## intermetallic Ni$_{5}$GaBi [P4/mmm, tetragonal], neutral nickel antisite on the gallium site, 28-atom cell
SOGGA results
DOS near E$_{F}$ (about ±0.4 eV): 1.048 states/eV per atom
spin polarisation in the vicinity of the Fermi level: -3.35 %
net μ$_{spin}$ per cell: 0.579 μ_B
largest local magnetic moment (spin contribution): 0.175 μ_B

## (010) intermetallic La$_{2}$RhSn$_{4}$ surface [Amm2, orthorhombic], 9.2 Å film
PBEsol results
mean distance to the closest neighbouring atom: 2.800 Å
film thickness measured between the outermost atomic centers: 8.071 Å
separation of the closest pair of atoms: 2.530 Å

## LaPtI (lanthanum platinum iodide) [P$\bar{3}$m1, trigonal], two-dimensional (2D) nanosheet, 1 layer
rVV10 results
ionization energy: 5.43 eV

## ordered Ga$_{0.2}$Al$_{0.8}$P$_{0.4}$Sb$_{0.6}$ [Imm2, orthorhombic], neutral vacant antimony site (next to 4 Al), 30-atom cell
r2SCAN results
mean radial displacement of the defect's first coordination shell (positive outward): -0.197 Å
maximum atomic displacement in the host lattice: 0.663 Å

## K$_{2}$PbSn$_{2}$Se$_{4}$ (potassium lead tin selenide) [C2/m, monoclinic], antimony substituting for tin, 1 in 12
r2SCAN+rVV10 results
remark: doubtful
substitution energy E$_{sub}$: 1.22 eV

## Pd2ZnIn [Fm-3m], (110) surface, 11.1 Å film
r2SCAN-L results
remark: doubtful
DOS near E$_{F}$ (about ±0.2 eV): 0.413 states/eV per atom

## (101) intermetallic RhNi$_{4}$Al$_{5}$ surface [P4/mmm, tetragonal], 8.5 Å film
HSE06 results
remark: doubtful: it includes the strain energy of another functional's geometry
surface formation energy: 2.39 J m-2

## ScNbO$_{4}$ (scandium niobium oxide) [C2/c, monoclinic], (010) face, 5.2 Å film
GAM results
remark: doubtful: the cells may differ in a second way, such as a distortion that only some of them made, so their differences needn't come from the stated change
ionization energy: 6.44 eV